DFT results

## SrMgZn2 in Pnma
r2SCAN results
Bader partial charge averaged over Sr sites: 1.34 e
Bader partial charge averaged over Mg sites: 1.23 e
Bader partial charge averaged over Zn sites: -1.29 e